MPB, on r2SCAN+rVV10 with the gap of HSE06 gives Ba$_{2}$N$_{4}$TiZn$_{2}$ (P4$_{2}$/mcm, No. 132) a minimum center-to-center spacing of two waveguides at a wavelength of 1310 nm of 1434 nm. MPB, on r2SCAN with the gap of HSE06 gives Al$_{6}$GaSb$_{7}$ (P6$_{3}$, No. 173) a minimum center-to-center spacing of two waveguides at a wavelength of 1310 nm of 923 nm. MPB, on r2SCAN with the gap of HSE06 gives LaMg3Sb5Se6S6 (Cm) a minimum center-to-center spacing of two waveguides at a wavelength of 1310 nm of 1091 nm. MPB, on r2SCAN with the gap of HSE06 gives In$_{3}$S$_{6}$Sc (R3, No. 146) a minimum center-to-center spacing of two waveguides at a wavelength of 1310 nm of 1189 nm.